Calculated properties

Compound & Space group & Case & Theory & Remark & Result \\
\hline
LiCN & #62 & (010) face, t_film = 9.1 Å & LAK & - & ionization potential 8.12 eV \\
ordered Sn₀.₁₂₅Ge₀.₆₂₅Si₀.₂₅ & #6 & neutral vacant silicon site (site 2 of 2), vs. pure elements, 32 atoms/cell & PBEsol & - & formation energy 1.41 eV \\
ScPdIn5 & P4/mmm & neutral Sc vacancy, 28-atom cell & HSE06 & - & density of states within about 0.4 eV of the Fermi level 0.295 states/eV per atom \\
La₈Ag₆CuAu intermetallic & #139 & - & PBEsol & - & formation energy -0.27 eV/atom \\
Sr3Al2O6 & I4/mmm & (101) surface, 11.0 Å film & MACE-MPA-0 (machine-learned potential) & - & surface energy 0.84 J/m2 \\
MgCd₅S₂Se₄ & #146 & indium-for-cadmium substitution (next to 1 S and 3 Se), on 1 of 10 sublattice sites & r2SCAN+D3(BJ)-ATM & doubtful: the moment doesn't fit the electron count, so bands are partly filled on this k-mesh & calculated widest gap near the Fermi level 1.284 eV; calculated gap between filled and empty levels 0.000 eV \\
Pt₅Al intermetallic & #189 & (101̄0) face, t_film = 4.1 Å & r²SCAN & - & mean distance to the nearest neighbour 2.579 Å; distance between the film's outermost nuclei 2.651 Å; shortest distance between two atoms 2.561 Å \\
SnSi8C & P1 & neutral Si vacancy (site 8 of 8), 30-atom cell & HSE06 & - & calculated gap between filled and empty levels 0.000 eV \\
yttrium zirconium nitride (Y₃Zr₂N₄) & #164 & niobium-for-zirconium substitution, on 1 of 8 sublattice sites & HSE06 & - & substitution energy 1.57 eV \\
UCu2Si2 & I4/mmm & (100) surface, 5.8 Å film & r²SCAN & doubtful & surface energy 1.81 J/m2 \\
inverse trirutile WV₂O₆ & - & arsenic-for-vanadium substitution, on 1 of 8 sublattice sites & HSEsol & - & density of states within about 0.4 eV of the Fermi level 0.001 states/eV per atom; net spin moment of the cell 14 μB; largest spin moment on one atom 1.656 μB \\
palladium tin sulfide (PdSnS) & #29 & (010) face, t_film = 18.3 Å & HSE06 & - & calculated band gap 0.00 eV \\